Computed values

r2SCAN gives ZrPd2Bi (P4/mmm, tetragonal) an imaginary part of the interband dielectric function at 0.5 eV of 28, an imaginary part of the interband dielectric function at 0.75 eV of 21, an imaginary part of the interband dielectric function at 1 eV of 19, an imaginary part of the interband dielectric function at 1.25 eV of 21, an imaginary part of the interband dielectric function at 1.5 eV of 26 and an imaginary part of the interband dielectric function at 2 eV of 18.
HSE06 gives KYHgSe3 (Cmcm, orthorhombic) a calculated band-gap energy of 2.21 eV.
r2SCAN gives Rh2NbSn (I4/mmm, tetragonal) an average atomic basin volume of rhodium from Bader analysis of 17.3 Å³, an average atomic basin volume of niobium from Bader analysis of 13.4 Å³ and an average atomic basin volume of tin from Bader analysis of 16.5 Å³.
r2SCAN+rVV10 shifted to the HSE06 gap gives TlEuCl3 (Cmcm, orthorhombic) a refractive index n (λ → ∞) of 1.86, a high-frequency dielectric constant ε∞ of 3.48, a real refractive index (589 nm) of 1.93, an optical anisotropy Δn in the long-wavelength limit of 0.042, a birefringence (λ = 589 nm) of 0.069 and a direct-transition absorption onset at α = 1 × 10⁴ cm⁻¹ of 2.57 eV.
r2SCAN gives Hf4C2O (C2/m) a R at λ = 450 nm of 38 %, a R at λ = 550 nm of 46 %, a R at λ = 633 nm of 47 % and a R at λ = 650 nm of 47 %.
r2SCAN + spin-orbit coupling gives Ba7Pt(BO3)6 (R-3, rhombohedral) a r2SCAN band gap with spin-orbit coupling of 2.91 eV.
r2SCAN gives Ni12CuGa3 (P4/mmm, tetragonal) a Ga 4p orbital occupancy per atom of 2.5 and a barycentre of the filled part of the Ga 4p band referenced to the Fermi energy of -4.38 eV.
r2SCAN predicts that Cs3AcNb2O8 (P-3m1, trigonal) has an average electron effective mass of 1.00 m_e.
r2SCAN+U+rVV10 gives CsPbMnCl6 (P1, triclinic) an E_hull of 46 meV/atom, a volumetric mass density of 4.01 g/cm3 and an E_form (SOC) of -1.509 eV per atom.
r2SCAN gives Rb2PrPuO6 (Fm-3m, cubic) (remark: 4f levels left out) an E_hull of 0.0 meV/atom, a volumetric mass density of 6.39 g/cm3 and a net magnetic moment excluding 4f moments of 0.00 μB per formula unit.
r2SCAN+rVV10 predicts that magnesium antimonide (C2/m, monoclinic) has a Bader partial charge averaged over Mg sites of 1.57 e and a Bader partial charge averaged over Sb sites of -2.35 e.
r2SCAN predicts that Ca2Pd2Pt (Immm, orthorhombic) has a nearest-neighbour spacing d(Pd–Pd) of 2.63 Å, a Pd–Pt nearest-neighbor distance of 2.66 Å and a Ca–Pd nearest-neighbor distance of 2.90 Å.